formula, space group, case, method, result, observed
Co₂PtCu, "P4mm, no. 99", -, DFT-LDA, density of states N(E) averaged over approximately EF ± 0.2 eV 0.880 states/eV per atom; avg. Fermi velocity vF 3.459 10⁵ m/s; near-EF spin polarization -46.02 %; highest spin moment of any atom 1.633 μ_B; MCA energy (positive for easy-axis anisotropy) 0.053 meV per atom; magnetocrystalline anisotropy energy density (positive for an easy axis) 0.736 MJ/m³, -
HfGeW₂Si₂, "Amm2, no. 38", -, r²SCAN, density of states N(E) averaged over approximately EF ± 0.2 eV 0.395 states/eV per atom, -
Sn₃S₃Se₂Te, "P3m1, no. 156", -, r2SCAN+D3(BJ), density of states N(E) averaged over approximately EF ± 0.2 eV 0.134 states/eV per atom, -
La₂Fe₂Al₂C, "C2/m, no. 12", -, BLYP, density of states N(E) averaged over approximately EF ± 0.2 eV 0.687 states/eV per atom, -
TlGaSTe, "P3m1, no. 156", ε_biax = +3% in the (0001) plane, HSE06+D3(BJ), density of states N(E) averaged over approximately EF ± 0.2 eV 0.036 states/eV per atom, -
Ba₂Cu₂PAs, "P6̄m2, no. 187", ε_biax = -1.5% in the (101̄0) plane, GGA-PBEsol, density of states N(E) averaged over approximately EF ± 0.2 eV 0.144 states/eV per atom; strain energy Es 4.297 meV per atom; average in-plane stress (tensile positive) -1.959 GPa, -
In3AlN2As2, Cm, -, MS1, density of states N(E) averaged over approximately EF ± 0.2 eV 0.043 states/eV per atom, -
MgY, Pm-3m, on the lattice of MgLa, BLYP, density of states N(E) averaged over approximately EF ± 0.2 eV 1.441 states/eV per atom; avg. Fermi velocity vF 2.674 10⁵ m/s; GH 13.44 GPa; E_Hill 33.01 GPa; elastic stiffness coefficient c11 26.96 GPa; elastic stiffness coefficient c12 16.82 GPa, "unstrained MgY (Pm-3m): shear modulus = 26.8 GPa (Voigt average from measured stiffnesses), C11 = 53.3 GPa, C12 = 36.4 GPa"
ZrRh₆Au₂, "Immm, no. 71", -, GGA-PBEsol, density of states N(E) averaged over approximately EF ± 0.2 eV 1.248 states/eV per atom, -
HfIr₃, "Pm3̄m, no. 221", P = 2 GPa, SCAN, density of states N(E) averaged over approximately EF ± 0.2 eV 0.609 states/eV per atom; avg. Fermi velocity vF 5.411 10⁵ m/s, -
Ti₂NbAl₅, "I4/mmm, no. 139", -, GGA-PBEsol, density of states N(E) averaged over approximately EF ± 0.2 eV 0.626 states/eV per atom; GH 80.67 GPa; E_Hill 199.4 GPa; elastic stiffness coefficient c11 194.2 GPa; elastic stiffness coefficient c12 100.3 GPa; elastic stiffness coefficient c13 85.01 GPa, -
HfReSe₃Te, "P3m1, no. 156", -, r2SCAN+rVV10, density of states N(E) averaged over approximately EF ± 0.2 eV 0.500 states/eV per atom; near-EF spin polarization 14.55 %; highest spin moment of any atom 1.490 μ_B, -
Rh₅Ge, "C2/m, no. 12", ε_biax = -1.5% in the (001) plane, r²SCAN, density of states N(E) averaged over approximately EF ± 0.2 eV 1.091 states/eV per atom; strain energy Es 10.01 meV per atom; average in-plane stress (tensile positive) -7.985 GPa, -
cubic perovskite SrNbO₃, "Pm3̄m, no. 221", ε_biax = +1% in the (001) plane, r²SCAN, density of states N(E) averaged over approximately EF ± 0.2 eV 0.249 states/eV per atom; strain energy Es 2.757 meV per atom; average in-plane stress (tensile positive) 3.661 GPa, -
In₂Te₃, "Fdd2, no. 43", -, MS0, density of states N(E) averaged over approximately EF ± 0.2 eV 0.199 states/eV per atom, -
Li₅IrO₄, "C2/m, no. 12", -, GGA-PBEsol, density of states N(E) averaged over approximately EF ± 0.2 eV 0.438 states/eV per atom; near-EF spin polarization -98.33 %, -